DFT results

[r2SCAN] Si (Fd-3m), ordered alloy with Zn on 1 of 16 Si sites, neutral Si15Zn cell of symmetry F-43m, in shear on (111) along [11-2], other stresses relaxed: true stress in shear at 21% strain = 6.75 GPa, true stress in shear at 24.5% strain = 7.24 GPa, true stress in shear at 28% strain = 7.65 GPa, true stress in shear at 31.5% strain = 7.99 GPa, true stress in shear at 35% strain = 8.03 GPa, true stress in shear at 38.5% strain = 7.85 GPa
[RPBE] aluminum nitride (P63mc), ordered alloy with silicon at a site fraction x = 1/8 on the nitrogen sublattice, wurtzite phase, neutral Al8N7Si cell with P3m1 symmetry, sheared on the (10-10) plane in the [-12-10] direction, all other stresses relaxed to zero: true stress in shear at 21% strain = 10.4 GPa, true stress in shear at 24.5% strain = 11.2 GPa, true stress in shear at 26.6% strain = 11.4 GPa, true stress in shear at 28% strain = 11.3 GPa, true stress in shear at 28.4% strain = 11.2 GPa